Calculated properties

Crystal  System  Method  Mixing enthalpy ΔH_mix with respect to Sb3GaSe4Te2 and Sb3GaS4Te2 in the same 2D structure [meV atom⁻¹]
Sb3GaSe3STe2  sheet  DFT (PBEsol)  -2.830
Sb3GaSeS3Te2  isolated sheet  DFT (PBEsol)  10.96